{"compound": "Ru3Si", "space_group": "Fm-3m", "method": "HSE06", "density of states within about 0.2 eV of the Fermi energy [states/eV per atom]": 0.418, "DOS spin polarization near EF [%]": 78.10, "max. atomic spin moment ms [μB]": 2.176}
{"compound": "CmO2", "space_group": "Fm-3m", "method": "PBEsol+U+SOC", "remark": "doubtful", "density of states within about 0.2 eV of the Fermi energy [states/eV per atom]": 0.519}